Simulation summary

LiSbS2 in I4_1/amd, under 4 GPa
functional: WC
remark: doubtful: it includes the strain energy of another functional's geometry
ΔH relative to Pmmm: -328.6 meV/atom